First-principles data

compound; space group; case; functional; formation energy of H⁺ with the Fermi level at the H donor level [eV]
monoclinic Ba2ZnO3; C2/c, No. 15; H at an interstitial site; derived from HSE06, and from the study of a defect (r2SCAN, against HSE06's band edges); 1.57
LiNbO3-type ZnSnO3; R3c; interstitial H; derived from HSE06, and from a hydrogen-like model (on r2SCAN's band mass), and from the study of a defect (r2SCAN, against HSE06's band edges); 1.26
hexagonal silicon pyrophosphate; P6_3/m, No. 176; H at an interstitial site; derived from HSE06, and from the study of a defect (r2SCAN, against HSE06's band edges); 2.76